Computed values

| crystal | system | method | remark | energy change on co-adsorbing the two unreacted molecules (negative means bound) [eV] | ΔE$_{rxn}$ with reactants and products at infinite separation [eV] | ΔE (separated reactants → adsorbed products) [eV] | energy required to desorb both gaseous products [eV] |
|---|---|---|---|---|---|---|---|
| amorphous SiO$_2$ with a free OH density of 1.4 nm⁻² | etch step (*O)SiF3 + HF(g) + HF(g) → *OH + HF(g) + SiF4(g) (HF breaking the last Si-O back bond, with a second HF as the proton's relay; once the site has reacted with 2 HF), at the silicon atom originally bound to fluorine at 1.56, 1.57 and 1.58 Å and to oxygen at 1.59 Å, with the 1.59 Å bond being cleaved, 1.45 nm² slab model | r2SCAN+rVV10 | not checked against measurements; one patch of a glass that a learned potential made; one site of one small amorphous model; the surface is metastable, as it has a lower form | -1.25 | 0.05 | -0.96 | 1.01 |